DFT results

* K2NaP (F-43m): PBEsol incompressibility 20 GPa
* YTiGe (P4/nmm), on the lattice of YZrGe: WC mean density of states in a window of roughly ±0.2 eV centred on EF 1.062 states/eV per atom
* HfWTi2C4 (R3m, #160): PET-OMAD-S (machine-learned potential) GH 171.7 GPa, E_Hill 423.2 GPa, elastic stiffness coefficient c11 485.4 GPa, elastic stiffness coefficient c12 137.8 GPa, elastic stiffness coefficient c13 168.7 GPa, elastic stiffness coefficient c33 451.3 GPa
* HgBe4S5 (I-4m2, #119), -3% uniaxial deformation along [110]: PET-OMAD-S+D3(BJ) (machine-learned potential) E_strained − E_unstrained 3.725 meV atom⁻¹, uniaxial stress (tension positive) -2.481 GPa